Calculations on an O atom (bonded to 2 In and 1 Ga at 1.80 to 2.23 Å) in amorphous 4:1:1 indium-gallium-zinc oxide (defect-free, quenched sample 1) with LAK on r2SCAN geometries (remark: such values missed their lab check; a learned potential made the glass) yield a ¹⁷O C_Q of 4.25 MHz.
With ωB97M-V//ωB97X-D3(BJ), we obtain for gaseous MoF (name: molybdenum monofluoride) (remark: a ground state's spin is unsure) a change in anion energy upon geometry optimization from the neutral structure of -0.02 eV.
Calculations on an O atom (bonded to 3 In and 1 Ga; 3.91 Å from the defect) at interstitial H (charge -1; as a hydroxyl; nearest metals Ga at 2.4 Å, In at 2.5 Å, Ga at 3.0 Å, In at 3.3 Å and Ga at 3.3 Å) in amorphous 1:2:1 indium-gallium-zinc oxide with r²SCAN (remark: not checked against measurements; a learned potential made the glass; metals trap two of the electrons, and in HSE06 such forms are almost never as stable as charge +1; includes a lasting rearrangement of the glass; without the cell's charged background, about 0.2 eV higher per unit of positive charge; with the core hole its sign may differ) yield an O 1s binding energy shift in the initial-state approximation, relative to the O mean in the pristine film of 0.14 eV and an initial-state O 1s core-level binding energy shift relative to the same atom in the defect-free structure of -0.01 eV.
With transition-state theory with Eckart tunneling on ωB97M-V//ωB97X-D3(BJ), we obtain for the ligand-exchange pathway from SiCl(CH3)3 + AlCl3 to SiCl2(CH3)2 + Al(CH3)Cl2 in the gas phase (remark: not checked against measurements) a log10 of the ratio of reaction rate to collision rate at 100 °C in the high-pressure limit of -23.5, a log10 of the ratio of reaction rate to collision rate at 200 °C in the high-pressure limit of -19.8, a log10 of the ratio of reaction rate to collision rate at 300 °C in the high-pressure limit of -17.4 and a log10 of the ratio of reaction rate to collision rate at 400 °C in the high-pressure limit of -15.6.
Calculations on Al on Mo's site in a stack of amorphous Al2O3 between Mo(110) electrodes (in the electrode's outer plane at interface 1, at a site bonded to 3 Al + 10 Mo, 8.9×10¹³ per cm²) with r²SCAN (remark: one site in one model) yield a distance from the Al atom to its nearest bonded neighbour, Mo of 2.71 Å and a Q_Bader(Al) of 0.84 e.
Calculations on the gas-phase ion-pair formation e⁻ + BCl2(Me-amd) → BCl2⁺ + Me-amd⁻ + e⁻ (Me-amd: N,N'-dimethylacetamidinato) with B2GP-PLYP-D3(BJ)//ωB97X-D3(BJ) (remark: not checked against measurements) yield a 0 K thermochemical threshold energy of 10.93 eV.
Calculations on the Rb + Mo system (two neutral atoms in free space) (lowest electronic state found, spin-unrestricted) with scalar-relativistic r2SCAN (remark: spin-contaminated, so the true ground state's may differ) yield a net unpaired electron count at an internuclear distance of 2.8 Å of 5 and a net unpaired electron count at an internuclear distance of 3 Å of 5.
With PBEsol ΔSCF on r2SCAN+rVV10 geometries, we obtain for a surface Co atom (bonded to 9 Co, and to Cl of the adsorbate; 0.1 Å above the adsorbate-free surface's top heavy atom; one of 6 alike) beside reacted MoCl5 (split into Cl4Mo (on Co) and Cl (on Co)) on pristine Co(0001) (coverage 1.19 per nm²) (remark: its lab check passed, but had no case like this; other products may be lower; about the mean of a spin-split line) a XPS chemical shift of Co 2p3/2 from the substrate component of -0.24 eV.
With PBEsol on r2SCAN+rVV10 geometries, we obtain for a free-standing (112) slab of tetragonal (P42/nmc) ZrO2 with 7 cation layers (indexed on a 3.6 × 3.6 × 5.2 Å cell, bare) (remark: not checked against measurements) a surface energy per unit area (mean of both faces) of 1.6 J m-2, an E_rel (reference: bulk monoclinic P21/c) of 591.1 meV per cation, an energy of the parent bulk crystal relative to the bulk monoclinic (P21/c) phase of 78.7 meV per cation and an absolute value of the vacuum-level discontinuity across the film of 0.00 eV.
Calculations on the Cd + Ta system (two neutral atoms in free space) (lowest electronic state found, spin-unrestricted) with scalar-relativistic r2SCAN yield a net unpaired electron count at an internuclear distance of 1 Å of 5, a net unpaired electron count at an internuclear distance of 1.1 Å of 5, a net unpaired electron count at an internuclear distance of 1.2 Å of 5, a net unpaired electron count at an internuclear distance of 1.3 Å of 5, a net unpaired electron count at an internuclear distance of 1.4 Å of 5 and a net unpaired electron count at an internuclear distance of 1.5 Å of 5.
Calculations on the Σ57(871)[-111] STGB in bcc W with r²SCAN (remark: not checked against measurements) yield an ideal fracture energy referenced to plain, relaxed crystal surfaces of 5.29 J m-2 and a bulk W_sep on the GB planes of 7.34 J m-2.
With transition-state theory on ωB97M-V//r2SCAN+rVV10, we obtain for Hf(NO3)4 adsorbed on a full inhibitor layer of acetic acid (bound by AcOH + NH2* → C2H3O2* + NH3; 4.3 per nm²) on amorphous Si3N4 with 4.3 NH2 and 4.3 NH per nm² (1.16 nm² cell, gas at 10 Pa) (remark: not checked against measurements; one patch of a glass that a learned potential made; the slab has a lower form; with estimated vibrations) a log10 of the equilibrium site occupancy (fraction of sites) by the intact molecule at 250 °C, neglecting reactions of -4.0.
Calculations on the nearest metal to an H on metal at an O vacancy holding one H (charge +1) in amorphous In-Ga-Zn oxide (In:Ga:Zn = 2:1:2) with LAK ΔSCF on r2SCAN geometries (remark: not checked against measurements; a learned potential made the glass; without the cell's charged background, about 0.2 eV higher per unit of positive charge) yield a ΔEB(Ga 2p) relative to the Ga average in the defect-free film (mean of 6 sites where the atom is Ga) of 0.29 eV, a minimum Ga 2p core-level binding-energy shift over 6 Ga sites (relative to the Ga mean in the defect-free film) of 0.11 eV and a shift in Ga 2p core-electron binding energy (ΔCEBE) from the Ga average of the film without defects, maximum of 6 gallium sites of 0.40 eV.
With GGA-PBEsol, we obtain for palladium at the coincidence-lattice interface of copper (111) with the nitrogen-terminated (0001) face of WC-type TaN (one solute atom per 0.66 nm², matched at 4:3 surface cells, rotated by 30°, TaN strained by -0.6% and -0.6%) (remark: the same calculation in r2SCAN missed its lab check; an idealized interface, with no sites tried inside the TaN; the fracture surfaces are metastable) a Rice-Wang strengthening energy per solute atom (positive = strengthening, negative = embrittling), solute remaining on the TaN surface of 1.28 eV.
Calculations on interstitial Pb in amorphous Al2O3 (charge +2, mean over cells) with HSE06 on r2SCAN geometries (remark: not checked against measurements; a learned potential made the glass; a lower path may be missing) yield an effective migration barrier over 10 Å, measured from the lowest site of 4.47 eV.
With rev-vdW-DF2, we obtain for surface-bound Mo(NH)F on (001)-oriented, Mo/N-terminated beta-phase Mo2N a shortest bond from adsorbate Mo to surface Mo of 2.65 Å, a minimum bond length from adsorbed-species fluorine to surface molybdenum of 2.18 Å, a minimum bond length from adsorbed-species nitrogen to surface molybdenum of 2.07 Å, a molybdenum–fluorine bond length in the adsorbate of 2.01 Å, a molybdenum–nitrogen bond length in the adsorbate of 1.86 Å and a nitrogen–hydrogen bond length in the adsorbate of 1.02 Å.